Calculated properties

When VSiC2 (space group P3m1) is calculated with PET-MAD-S 1.6 (machine-learned potential), the bulk modulus is 214 GPa.
We ran MACE-MPA-0 (machine-learned potential) on Mo2Co3Pt3 (space group Pmmm) and found that its bulk modulus is 252 GPa.